Calculated properties

Q: What does r²SCAN+rVV10 give for a bilayer of α-In2Se3-type In2Te3 (fourfold side down) on α-In2Se3-type In2Te3 (fourfold side up) midway between AcBbA BcCaB and AcBbA CaAbC stacking (sites lettered from the bottom, anions in capitals) (remark: not checked against measurements; a layer's own planes slip at some shifts, so it may keep its form only by symmetry)?
A: The energy relative to AcBbA BcCaB stacking is 23.31 meV per unit cell and the interlayer spacing between the facing atomic planes is 3.545 Å.